Computed values

## Pd2ScSi2 (space group No. 139)
r2SCAN results
E_f: -0.84 eV per atom

## Al5C3N (space group P63mc)
r2SCAN results
E_f: -0.48 eV per atom